Simulation summary

As dangling bond (backed by one As, one Ga and one In) with added F near the interface of Al2O3 on As-terminated In0.5Ga0.5As(001), depth 1.3 Å in In0.5Ga0.5As from interface 2, between its lower As-terminated (001) face and Al2O3
functional: HISS
remark: one site in one model; one charge is only metastable; a lower structure may be missing; the passivant doesn't stay bonded at the defect; the defect moves or rebonds away from this site; a nearby site is lower; a lower state of another sort isn't counted; the same calculation in HSE06 missed its lab check
energy of the 0/-1 transition level relative to the valence-band edge of In0.5Ga0.5As: -0.17 eV